Computed values

Within HSE06 on r2SCAN geometries, an O atom (bonded to 3 In and 1 Zn; 3.08 Å from the defect) at an O vacancy holding two H (charge 0; as two H on metals; the missing O was bonded to 3 In; nearest metals In at 1.8 Å, In at 2.2 Å, In at 2.3 Å, In at 3.1 Å and In at 3.3 Å) in amorphous ternary oxide containing indium and zinc in a mole ratio of 5 to 1 (remark: such values missed their lab check; a learned potential made the glass; includes a lasting rearrangement of the glass) is found to have a NQCC C_Q for ¹⁷O of 1.44 MHz.
Within LAK on r2SCAN geometries, an O atom (bonded to 3 In and 1 Ga at 1.89 to 2.35 Å) in amorphous multicomponent oxide with In, Ga and Zn cations in a mole ratio of 2:1:2 (defect-free, quenched sample 5) (remark: such values missed their lab check; a learned potential made the glass) is found to have a NQCC C_Q for ¹⁷O of 2.87 MHz.
An O atom (bonded to 2 In, 1 Ga and 1 Zn; 3.54 Å from the defect) at an O vacancy holding two H (charge +2; as one H on metal and a hydroxyl; the missing O was bonded to 2 In and 2 Ga; nearest metals Ga at 1.7 Å, In at 2.3 Å, In at 2.4 Å, Ga at 2.6 Å and In at 3.5 Å) in amorphous multicomponent oxide with In, Ga and Zn cations in a mole ratio of 3:2:1 was studied in HSE06 on r2SCAN geometries (remark: such values missed their lab check; a learned potential made the glass), where its NQCC C_Q for ¹⁷O equals 3.12 MHz.
Within r2SCAN, an O atom (neighbours Ga at 1.85 Å (which has 4 O), Ga at 1.89 Å (4 O), Ga at 1.98 Å (5 O), In at 2.49 Å (6 O); 2.43 Å from the defect) at an O vacancy (charge +2; the missing O was bonded to 1 In, 2 Ga and 1 Zn; nearest metals In at 2.0 Å, Ga at 2.3 Å, Zn at 2.4 Å, Ga at 2.4 Å and In at 2.7 Å) in amorphous multicomponent oxide with In, Ga and Zn cations in a mole ratio of 1:3:2 (remark: such values missed their lab check; a learned potential made the glass; includes a lasting rearrangement of the glass) is found to have a NQCC C_Q for ¹⁷O of 3.72 MHz and a quadrupolar asymmetry of 0.31.
Within LAK on r2SCAN geometries, an O atom (bonded to 1 In and 2 Ga; 3.18 Å from the defect) at an O vacancy with one H 3.3 Å away (charge -1; as H on metal; the missing O was bonded to 1 In and 2 Ga; the metals nearest to the vacant site are In at 1.5 Å, Ga at 1.7 Å, Ga at 2.7 Å, Ga at 3.5 Å and In at 3.7 Å) in amorphous ternary oxide containing indium and gallium in a mole ratio of 1 to 1 (remark: such values missed their lab check; a learned potential made the glass; metals trap two of the electrons, and in HSE06 such forms are almost never as stable as charge +1) is found to have a NQCC C_Q for ¹⁷O of 3.80 MHz.
Within r2SCAN, an O atom (neighbours Zn at 1.94 Å (which has 4 O), Zn at 2.03 Å (4 O), Zn at 2.11 Å (4 O), In at 2.13 Å (6 O); 3.46 Å from the defect) at an O vacancy (charge +2; the missing O was bonded to 2 In and 2 Zn; nearest metals Zn at 2.1 Å, In at 2.2 Å, In at 2.3 Å, Zn at 2.5 Å and Ga at 2.7 Å) in melt-quenched amorphous InGaZnO<sub>4</sub> (quench rate 3 K/ps) (remark: such values missed their lab check; a learned potential made the glass; includes a lasting rearrangement of the glass) is found to have a NQCC C_Q for ¹⁷O of -3.15 MHz and a quadrupolar asymmetry of 0.44.
Within r2SCAN, an O atom (bonded to 3 In; to 3 In and 1 Zn without the defect; 2.60 Å from the defect) at an O vacancy holding one H (charge -1; as H on metal; the missing O was bonded to 1 In and 2 Zn; nearest metals Zn at 1.8 Å, In at 2.4 Å, Zn at 2.4 Å, In at 3.4 Å and Zn at 3.7 Å) in amorphous In-Zn oxide (In:Zn = 1:1) (remark: such values missed their lab check; a learned potential made the glass; it may ionize in a larger cell; metals trap two of the electrons, and in HSE06 such forms are almost never as stable as charge +1) is found to have a NQCC C_Q for ¹⁷O of 5.66 MHz and a quadrupolar asymmetry of 0.46.
An O atom (bonded to 2 In and 1 Ga; to 2 In and 2 Ga without the defect; 2.03 Å from the defect) at an O vacancy (charge 0; the missing O was bonded to 3 In and 1 Ga; nearest metals In at 2.0 Å, In at 2.1 Å, In at 2.1 Å, Ga at 2.3 Å and Ga at 4.0 Å) in amorphous ternary oxide containing indium and gallium in a mole ratio of 2 to 1 was studied in LAK on r2SCAN geometries (remark: such values missed their lab check; a learned potential made the glass; it may ionize in a larger cell), where its NQCC C_Q for ¹⁷O equals 4.91 MHz.
An O atom (bonded to 1 In and 2 Ga; 3.86 Å from the defect) at interstitial H (charge -1; as H on metal; nearest metals Ga at 1.8 Å, In at 1.9 Å, Ga at 2.8 Å, Ga at 3.0 Å and Zn at 3.2 Å) in amorphous In-Ga-Zn oxide (In:Ga:Zn = 1:4:1) was studied in r2SCAN (remark: such values missed their lab check; a learned potential made the glass; usually not the lowest form at this charge), where its NQCC C_Q for ¹⁷O equals 6.38 MHz and its quadrupolar asymmetry equals 0.20.
An O atom (bonded to 2 In and 2 Zn at 1.91 to 2.34 Å) in amorphous multicomponent oxide with In, Ga and Zn cations in a mole ratio of 3:1:1 (defect-free, quenched sample 6) was studied in LAK on r2SCAN geometries (remark: such values missed their lab check; a learned potential made the glass), where its NQCC C_Q for ¹⁷O equals 3.18 MHz.
An O atom (bonded to 1 Ga and 2 Zn; 2.94 Å from the defect) at an O vacancy holding one H (charge +1; as H on metal; the missing O was bonded to 1 Ga and 3 Zn; nearest metals Ga at 1.7 Å, Zn at 2.2 Å, Zn at 2.3 Å, Zn at 2.6 Å and Zn at 3.4 Å) in amorphous ternary oxide containing gallium and zinc in a mole ratio of 1 to 2 was studied in HSE06 on r2SCAN geometries (remark: such values missed their lab check; a learned potential made the glass), where its NQCC C_Q for ¹⁷O equals 4.76 MHz.
Within HSE06 on r2SCAN geometries, an O atom (bonded to 2 In and 1 Zn; 2.68 Å from the defect) at an O vacancy (charge +2; the missing O was bonded to 3 In and 1 Zn; nearest metals In at 2.1 Å, In at 2.4 Å, In at 2.7 Å, Zn at 2.8 Å and Zn at 3.4 Å) in amorphous multicomponent oxide with In, Ga and Zn cations in a mole ratio of 2:1:3 (remark: such values missed their lab check; a learned potential made the glass; includes a lasting rearrangement of the glass) is found to have a NQCC C_Q for ¹⁷O of 5.18 MHz.
An O atom (bonded to 1 In and 2 Ga at 1.84 to 2.32 Å) in amorphous ternary oxide containing indium and gallium in a mole ratio of 1 to 2 (defect-free, quenched sample 3) was studied in LAK on r2SCAN geometries (remark: such values missed their lab check; a learned potential made the glass), where its NQCC C_Q for ¹⁷O equals 4.64 MHz.
An O atom (bonded to 1 Ga and 3 Zn at 1.85 to 2.34 Å) in amorphous In-Ga-Zn oxide (In:Ga:Zn = 1:1:2) (defect-free, quenched sample 7) was studied in r2SCAN with semicore states (remark: such values missed their lab check; a learned potential made the glass), where its NQCC C_Q for ¹⁷O equals 3.22 MHz.
Within HSE06 on r2SCAN geometries, an O atom (bonded to 3 In; 2.93 Å from the defect) at an O vacancy (charge 0; the missing O was bonded to 3 In; nearest metals In at 1.6 Å, In at 2.0 Å, In at 2.4 Å, Zn at 3.1 Å and In at 3.5 Å) in amorphous ternary oxide containing indium and zinc in a mole ratio of 2 to 1 (remark: such values missed their lab check; a learned potential made the glass) is found to have a NQCC C_Q for ¹⁷O of -3.10 MHz.
An O atom (bonded to 1 In and 4 Zn; 3.49 Å from the defect) at interstitial H (charge +1; as a hydroxyl; nearest metals Zn at 2.2 Å, Zn at 2.3 Å, Zn at 2.5 Å, Zn at 2.8 Å and Zn at 2.9 Å) in amorphous ternary oxide containing indium and zinc in a mole ratio of 1 to 5 was studied in r2SCAN (remark: such values missed their lab check; a learned potential made the glass; the sign means little, as η is near 1), where its NQCC C_Q for ¹⁷O equals -2.90 MHz and its quadrupolar asymmetry equals 0.98.
Within LAK on r2SCAN geometries, an O atom (bonded to 3 Ga; 2.39 Å from the defect) at interstitial H (charge -1; as H on metal; nearest metals Ga at 1.7 Å, Ga at 1.9 Å, Ga at 2.8 Å, Ga at 3.2 Å and Ga at 3.3 Å) in amorphous Ga2O3 (remark: such values missed their lab check; a learned potential made the glass; usually not the lowest form at this charge) is found to have a NQCC C_Q for ¹⁷O of 3.70 MHz.
An O atom (bonded to 1 Ga and 2 Zn; 3.60 Å from the defect) at an O vacancy holding two H (charge +2; as one H on metal and a hydroxyl; the missing O was bonded to 2 Ga and 1 Zn; nearest metals Zn at 1.7 Å, Ga at 1.8 Å, Ga at 3.0 Å, Ga at 3.1 Å and Ga at 3.6 Å) in amorphous ternary oxide containing gallium and zinc in a mole ratio of 1 to 1 was studied in LAK on r2SCAN geometries (remark: such values missed their lab check; a learned potential made the glass; includes a lasting rearrangement of the glass), where its NQCC C_Q for ¹⁷O equals 4.21 MHz.
An O atom (bonded to 2 In and 2 Zn; 2.96 Å from the defect) at an O vacancy holding one H (charge +1; as H on metal; the missing O was bonded to 1 In and 3 Zn; nearest metals Zn at 1.7 Å, Zn at 2.0 Å, Zn at 2.3 Å, In at 2.8 Å and In at 3.1 Å) in amorphous ternary oxide containing indium and zinc in a mole ratio of 1 to 2 was studied in HSE06 on r2SCAN geometries (remark: such values missed their lab check; a learned potential made the glass; includes a lasting rearrangement of the glass), where its NQCC C_Q for ¹⁷O equals -3.61 MHz.
Within LAK on r2SCAN geometries, an O atom (bonded to 1 In and 2 Ga at 1.82 to 2.05 Å) in amorphous ternary oxide containing indium and gallium in a mole ratio of 1 to 5 (defect-free, quenched sample 5) (remark: such values missed their lab check; a learned potential made the glass; the sign means little, as η is near 1) is found to have a NQCC C_Q for ¹⁷O of -4.48 MHz.
Within LAK on r2SCAN geometries, an O atom (bonded to 2 Ga and 1 Zn; 3.68 Å from the defect) at interstitial H (charge +1; as a hydroxyl; nearest metals Ga at 2.4 Å, Ga at 2.4 Å, Ga at 2.4 Å, Ga at 2.5 Å and Ga at 2.9 Å) in amorphous ternary oxide containing gallium and zinc in a mole ratio of 5 to 1 (remark: such values missed their lab check; a learned potential made the glass) is found to have a NQCC C_Q for ¹⁷O of 5.17 MHz.
An O atom (bonded to 2 In and 2 Zn; 3.25 Å from the defect) at an O vacancy (charge +2; the missing O was bonded to 1 In and 3 Zn; nearest metals Zn at 2.2 Å, Zn at 2.4 Å, Zn at 2.4 Å, In at 2.6 Å and Zn at 3.1 Å) in amorphous In-Zn oxide (In:Zn = 1:3) was studied in LAK on r2SCAN geometries (remark: such values missed their lab check; a learned potential made the glass), where its NQCC C_Q for ¹⁷O equals -2.64 MHz.
An O atom (bonded to 1 In and 3 Ga; to 2 Ga without the defect; 2.67 Å from the defect) at interstitial H (charge -1; as H on metal; nearest metals Ga at 1.6 Å, Ga at 2.7 Å, Ga at 2.9 Å, Zn at 3.2 Å and Zn at 3.4 Å) in amorphous multicomponent oxide with In, Ga and Zn cations in a mole ratio of 1:2:1 was studied in HSE06 on r2SCAN geometries (remark: such values missed their lab check; a learned potential made the glass; usually not the lowest form at this charge), where its NQCC C_Q for ¹⁷O equals 4.40 MHz.
Within r2SCAN, an O atom (bonded to 2 Ga and 1 Zn; 2.98 Å from the defect) at an O vacancy holding one H (charge +1; as H on metal; the missing O was bonded to 3 Ga; nearest metals Ga at 1.6 Å, Ga at 2.7 Å, Ga at 3.2 Å, Ga at 3.4 Å and Zn at 3.4 Å) in amorphous ternary oxide containing gallium and zinc in a mole ratio of 2 to 1 (remark: such values missed their lab check; a learned potential made the glass) is found to have a NQCC C_Q for ¹⁷O of 5.37 MHz and a quadrupolar asymmetry of 0.40.